Simulation summary

| Formula | Space group | Theory | Remark | Result |
|---|---|---|---|---|
| film of Ti(0001) on InP(110) | - | r2SCAN+rVV10 | this method failed a lab check: work of separation | work of separation 2.79 J/m² |
| film of PbTi3O7(101) on CdCl2(0001), fit 2 | - | r2SCAN+rVV10 | - | work of separation 0.320 J/m²; shortest distance across 2.22 Å; interface dipole -0.435 eV |
| CuCdGaS3 | Cm | r2SCAN | - | electronic permittivity by r2SCAN 7.17 |
| 1L-PtS2/Ag(110) | - | r2SCAN+rVV10 | - | unrelaxed work of separation 0.903 J/m²; spacing 2.32 Å; work function of the contact 4.14 eV; change of vacuum level on adding the sheet 0.869 eV |
| film of hexagonal Co(0001) on cubic SrZrO3(100) | - | r2SCAN+rVV10 | this method failed a lab check: work of separation | work of separation 1.37 J/m² |
| Ge/Ge1−xSnx (x = 0.03125) heterojunction, pseudomorphic on Si0.75Ge0.25(001) | - | HSE06 with spin–orbit coupling | - | electron barrier from the first layer into the second -0.0221 eV; hole barrier from the first layer into the second -0.0684 eV; calculated first layer's gap 0.583 eV; calculated second layer's gap 0.493 eV |
| I-42d AgAlS2(110) on Cmcm Ta3N5(001) | - | r2SCAN+rVV10 with HSE06 band edges | - | valence offset (film less substrate) 0.375 eV; conduction offset (film less substrate) 1.33 eV |
| film of SiTe2(0001) on GeSb2Te4(0001), fit 2 | - | r2SCAN+rVV10 | this method failed a lab check: work of separation | work of separation 0.269 J/m² |
| ZrB12(100)/BaMg2P2(0001) contact | - | r2SCAN+rVV10 with HSE06 band edges | this method failed a lab check: a barrier's change between two metals on one substrate | electron barrier 0.202 eV; hole barrier 1.55 eV |
| film of ScNiBi(110) on HfPdSn(110) | - | r2SCAN+rVV10 | - | work of separation 3.57 J/m²; shortest distance across 2.60 Å; interface dipole -0.515 eV |
| film of Pt6Si5(001) on BeS(111)B | - | r2SCAN+rVV10 | this method failed a lab check: work of separation | work of separation 1.62 J/m² |
| Sm on CdZnTe2(001) | - | r2SCAN with HSE06 band edges | this method failed a lab check: a barrier's change between two contacts on one III–V crystal; this method failed a lab check: a barrier's change between two nitrides or other such compounds on Si or Ge; 4f levels left out | electron barrier 0.179 eV; hole barrier 1.30 eV |